Simulation summary

Crystal  Symmetry  Functional  Reflectance (450 nm) [%]  Reflectance (550 nm) [%]  Reflectance (633 nm) [%]  Reflectance (650 nm) [%]
hexagonal V₄AuInC₂  P6̄m2  DFT (r2SCAN)  54  56  60  60
CdSnBi2  I-42d  r²SCAN+rVV10  41  42  38  38
Sr2CoTiO6  P4/mmm  r²SCAN+U  15  29  33  33
tetragonal SrMgPt  P4/nmm  DFT (r2SCAN)  36  62  69  69
monoclinic YMg₉Cu₃  C2/m  DFT (r2SCAN)  69  71  70  70
Y2ScS3  P-3m1  DFT (r2SCAN)  35  75  84  85
ScCuB4  Pbam  DFT (r2SCAN)  41  39  44  45
hexagonal CaPd₆Sn  P6̄m2  DFT (r2SCAN)  50  58  61  63
tetragonal Nb₂Si  I4/mcm  DFT (r2SCAN)  55  54  56  56
rhombohedral Nb₂AuC  R3m  DFT (r2SCAN)  48  49  54  54
orthorhombic SrPdAl₃  Pnma  DFT (r2SCAN)  55  54  53  53
orthorhombic YNiGa₂  Cmmm  DFT (r2SCAN)  37  47  55  56